formula  symmetry  case  functional  remark  wavenumber of the lowest-lying optical phonon at the Brillouin zone centre (negative if imaginary) [1/cm]
MgSc2Ru  P4/mmm, No. 123  -  PBEsol  -  134.9
SrCdO2  Pnma  -  PBEsol  -  60.10
Ge2S3  R-3, No. 148  -  rVV10  -  72.27
PTe  I4/mmm  -  LDA  -  91.32
Ba2Rh  P-3m1, No. 164  at the lattice parameters of Ba2Au  SOGGA  -  36.12
BaInGeH  P3m1, No. 156  -  vdW-DF3-opt2  -  90.75
MgHgTe2  P-4m2  -  HSE06  -  34.75
L12 TiPd3  -  -  AM05  -  146.5
MnNiPdO6  P312, No. 149  -  r2SCAN+rVV10  -  183.9
kesterite Ag2ZnSiS4  -  under uniaxial strain of +1.6% in the [110] direction  r2SCAN  -  30.27
Sn9C  R3m  -  r2SCAN  -  26.97
Ca3W2P6  I4/mmm, No. 139  -  HSE06  -  -203.4
CS14  R-3m  at 1.5 GPa  BEEF-vdW  -  32.80
ScFBrI  R3m, No. 160  -  r2SCAN+D3(BJ)  -  80.92
Ni2Cl5F3  Cm, No. 8  -  HSE06  not the ground state; doubtful  -83.74
Cd2Fe3Si  R-3m  +1.6% biaxial strain in the (0001) plane  PBEsol  -  121.3